First-principles data

- a-InGaZnO4 (low density, 5.53 g/cc), O atom (of a hydroxyl; neighbours Zn at 1.93 Å (which has 4 O), Zn at 1.98 Å (5 O); H at 0.973 Å; 0.97 Å from the defect) at interstitial H (charge -1; as a hydroxyl; nearest metals Zn at 2.4 Å, Zn at 2.6 Å, In at 2.8 Å, Zn at 3.2 Å and In at 3.3 Å): DFT-r2SCAN (remark: not checked against measurements; a learned potential made the glass; metals trap two of the electrons, and in HSE06 such forms are almost never as stable as charge +1; without the cell's charged background, about 0.2 eV higher per unit of positive charge; with the core hole its sign may differ) initial-state ΔBE(O 1s) vs. the O mean in the defect-free film -0.03 eV, O 1s binding energy shift without final-state effects, relative to the same atom in the absence of the defect 0.33 eV